Calculated properties

Crystal; Symmetry; Case; Functional; Remark; Result
BaZr2O5; C2/m; T = 300 K; r²SCAN; -; "κ_L,a 1.3 W/(m·K); lattice thermal conductivity along [010] 2.6 W/(m·K); κ_ph ∥ c 1.7 W/(m·K)"
BaSrMn2O6; P63/mmc; at 300 K; r2SCAN+U; -; "κ_L 4.7 W/(m·K); isotope-pure lattice thermal conductivity (LTC) 4.7 W/(m·K); polycrystalline lattice thermal conductivity (100 nm grain size) 3.8 W/(m·K); phonon thermal diffusivity 1.8 mm²/s; C_V 2.65 MJ/(m³ K); heat-capacity-weighted anharmonic phonon linewidth as a percentage of frequency 2.0"
LiSr3As2H; Pnma; T = 300 K; r²SCAN; -; "κ_L,a 2.4 W/(m·K); lattice thermal conductivity along [010] 2.9 W/(m·K); κ_ph ∥ c 1.6 W/(m·K)"
WMoTe2Se2; P3m1; T = 300 K; r2SCAN+rVV10; -; "κ_L 22 W/(m·K); isotope-pure lattice thermal conductivity (LTC) 24 W/(m·K); polycrystalline lattice thermal conductivity (100 nm grain size) 9.9 W/(m·K); phonon thermal diffusivity 13 mm²/s; C_V 1.68 MJ/(m³ K); heat-capacity-weighted anharmonic phonon linewidth as a percentage of frequency 0.32"
ordered Ga0.5Al0.5P; P-4m2; T = 300 K; r²SCAN; -; "κ_L,a 57 W/(m·K); lattice thermal conductivity along [010] 57 W/(m·K); κ_ph ∥ c 43 W/(m·K)"
In2AlN3; Cmc2_1; T = 600 K; r²SCAN; -; "κ_L,a 18 W/(m·K); lattice thermal conductivity along [010] 20 W/(m·K); κ_ph ∥ c 21 W/(m·K)"
Ba2Sr2P2O; I4/mmm; at 300 K; r2SCAN+rVV10; -; "κ_L 2.0 W/(m·K); isotope-pure lattice thermal conductivity (LTC) 2.0 W/(m·K); polycrystalline lattice thermal conductivity (100 nm grain size) 1.4 W/(m·K); phonon thermal diffusivity 1.4 mm²/s; C_V 1.39 MJ/(m³ K); heat-capacity-weighted anharmonic phonon linewidth as a percentage of frequency 5.5"
Ag2W2O7; P-1; at 300 K; r²SCAN; -; "κ_L,a 1.3 W/(m·K); lattice thermal conductivity along [010] 1.1 W/(m·K); κ_ph ∥ c 1.2 W/(m·K)"
ZnNi9O10; P-1; T = 600 K; r2SCAN+U; -; "κ_L,a 10 W/(m·K); lattice thermal conductivity along [010] 9.9 W/(m·K); κ_ph ∥ c 8.8 W/(m·K)"
AgCr4SnSe8; F-43m; T = 300 K; r²SCAN; "metallic, and in good metals electrons carry most of the heat; the lattice part leaves out scattering by electrons, so may be too high"; "κ_L 3.6 W/(m·K); isotope-pure lattice thermal conductivity (LTC) 3.6 W/(m·K); polycrystalline lattice thermal conductivity (100 nm grain size) 2.2 W/(m·K); phonon thermal diffusivity 2.1 mm²/s; C_V 1.72 MJ/(m³ K); heat-capacity-weighted anharmonic phonon linewidth as a percentage of frequency 1.3"
Rb4MgF6; R-3c; at 300 K; r²SCAN; -; "κ_L,a 0.87 W/(m·K); lattice thermal conductivity along [010] 0.87 W/(m·K); κ_ph ∥ c 1.1 W/(m·K)"
RaZnAsF; P4/nmm; at 300 K; r²SCAN; -; "κ_L 3.4 W/(m·K); isotope-pure lattice thermal conductivity (LTC) 3.4 W/(m·K); polycrystalline lattice thermal conductivity (100 nm grain size) 2.4 W/(m·K); phonon thermal diffusivity 1.9 mm²/s; C_V 1.74 MJ/(m³ K); heat-capacity-weighted anharmonic phonon linewidth as a percentage of frequency 2.3"
BaGeOF4; Pbcm; T = 600 K; r²SCAN; -; "κ_L,a 0.92 W/(m·K); lattice thermal conductivity along [010] 1.2 W/(m·K); κ_ph ∥ c 2.2 W/(m·K)"
SrUP2S8; P4_2/mbc; T = 600 K; r2SCAN+rVV10; -; "κ_L 0.89 W/(m·K); isotope-pure lattice thermal conductivity (LTC) 0.90 W/(m·K); polycrystalline lattice thermal conductivity (100 nm grain size) 0.68 W/(m·K); phonon thermal diffusivity 0.54 mm²/s; C_V 1.64 MJ/(m³ K); heat-capacity-weighted anharmonic phonon linewidth as a percentage of frequency 4.8"
ordered Ba0.2Sr0.8Te; I4/mmm; T = 600 K; r2SCAN+rVV10; -; "κ_L,a 3.6 W/(m·K); lattice thermal conductivity along [010] 3.6 W/(m·K); κ_ph ∥ c 2.3 W/(m·K)"
Cr3BO6; Pnma; T = 600 K; r2SCAN+U; -; "κ_L 15 W/(m·K); isotope-pure lattice thermal conductivity (LTC) 15 W/(m·K); polycrystalline lattice thermal conductivity (100 nm grain size) 9.2 W/(m·K); phonon thermal diffusivity 3.8 mm²/s; C_V 3.94 MJ/(m³ K); heat-capacity-weighted anharmonic phonon linewidth as a percentage of frequency 1.4"
PdZrF6; P-31c; T = 300 K; r²SCAN; -; "κ_L 2.6 W/(m·K); isotope-pure lattice thermal conductivity (LTC) 2.6 W/(m·K); polycrystalline lattice thermal conductivity (100 nm grain size) 2.2 W/(m·K); phonon thermal diffusivity 1.1 mm²/s; C_V 2.44 MJ/(m³ K); heat-capacity-weighted anharmonic phonon linewidth as a percentage of frequency 3.8"
ordered ZnTe0.75Se0.25; P-43m; T = 600 K; r2SCAN+rVV10; -; "κ_L 5.8 W/(m·K); isotope-pure lattice thermal conductivity (LTC) 5.9 W/(m·K); polycrystalline lattice thermal conductivity (100 nm grain size) 3.2 W/(m·K); phonon thermal diffusivity 3.8 mm²/s; C_V 1.54 MJ/(m³ K); heat-capacity-weighted anharmonic phonon linewidth as a percentage of frequency 2.8"
Cs4BiSbCl12; I4_1/amd; T = 300 K; r2SCAN+rVV10; -; "κ_L,a 0.36 W/(m·K); lattice thermal conductivity along [010] 0.36 W/(m·K); κ_ph ∥ c 0.41 W/(m·K)"
Al2Sn(BO3)2F2; I4_1/amd; T = 600 K; r²SCAN; -; "κ_L,a 2.1 W/(m·K); lattice thermal conductivity along [010] 2.1 W/(m·K); κ_ph ∥ c 2.2 W/(m·K)"
CsIO3; R3m; T = 300 K; r²SCAN; -; "κ_L,a 1.1 W/(m·K); lattice thermal conductivity along [010] 1.1 W/(m·K); κ_ph ∥ c 1.0 W/(m·K)"
RbScO2; P63/mmc; at 600 K; r²SCAN; -; "κ_L,a 4.7 W/(m·K); lattice thermal conductivity along [010] 4.7 W/(m·K); κ_ph ∥ c 3.4 W/(m·K)"
Mg2PdO4; Cmmm; at 600 K; r²SCAN; -; "κ_L,a 7.1 W/(m·K); lattice thermal conductivity along [010] 5.8 W/(m·K); κ_ph ∥ c 22 W/(m·K)"
LaY2ScSe6; R3; T = 600 K; r2SCAN+rVV10; -; "κ_L,a 0.88 W/(m·K); lattice thermal conductivity along [010] 0.88 W/(m·K); κ_ph ∥ c 1.1 W/(m·K)"
CsCrV2O7; P2/c; at 300 K; r2SCAN+U; -; "κ_L,a 1.5 W/(m·K); lattice thermal conductivity along [010] 4.2 W/(m·K); κ_ph ∥ c 5.5 W/(m·K)"
Na2MgSiO4; Pc; T = 600 K; r²SCAN; -; "κ_L 3.2 W/(m·K); isotope-pure lattice thermal conductivity (LTC) 3.2 W/(m·K); polycrystalline lattice thermal conductivity (100 nm grain size) 2.7 W/(m·K); phonon thermal diffusivity 1.1 mm²/s; C_V 2.97 MJ/(m³ K); heat-capacity-weighted anharmonic phonon linewidth as a percentage of frequency 5.1"
SrHf(BO3)2; R-3; T = 300 K; r²SCAN; -; "κ_L 5.0 W/(m·K); isotope-pure lattice thermal conductivity (LTC) 5.0 W/(m·K); polycrystalline lattice thermal conductivity (100 nm grain size) 3.6 W/(m·K); phonon thermal diffusivity 2.2 mm²/s; C_V 2.22 MJ/(m³ K); heat-capacity-weighted anharmonic phonon linewidth as a percentage of frequency 2.0"
SnSi2S6; C2/c; T = 600 K; r²SCAN; -; "κ_L 1.3 W/(m·K); isotope-pure lattice thermal conductivity (LTC) 1.3 W/(m·K); polycrystalline lattice thermal conductivity (100 nm grain size) 1.0 W/(m·K); phonon thermal diffusivity 0.80 mm²/s; C_V 1.65 MJ/(m³ K); heat-capacity-weighted anharmonic phonon linewidth as a percentage of frequency 3.8"
WSe2; P-6m2; T = 600 K; r2SCAN+rVV10; -; "κ_L,a 28 W/(m·K); lattice thermal conductivity along [010] 28 W/(m·K); κ_ph ∥ c 0.75 W/(m·K)"
Gd3ScO6; Cmc2_1; T = 300 K; r²SCAN; -; "κ_L,a 3.5 W/(m·K); lattice thermal conductivity along [010] 3.4 W/(m·K); κ_ph ∥ c 5.0 W/(m·K)"
SrGa2Se2S2; Cccm; T = 600 K; r2SCAN+rVV10; -; "κ_L,a 2.4 W/(m·K); lattice thermal conductivity along [010] 1.2 W/(m·K); κ_ph ∥ c 1.2 W/(m·K)"
Ba2RhO3F; P4/nmm; T = 300 K; r²SCAN; -; "κ_L 3.1 W/(m·K); isotope-pure lattice thermal conductivity (LTC) 3.1 W/(m·K); polycrystalline lattice thermal conductivity (100 nm grain size) 2.4 W/(m·K); phonon thermal diffusivity 1.4 mm²/s; C_V 2.25 MJ/(m³ K); heat-capacity-weighted anharmonic phonon linewidth as a percentage of frequency 3.3"